When Ag2ZnGeS4 (space group Pmn21) is calculated with r2SCAN, the electron effective mass is 0.21 electron masses.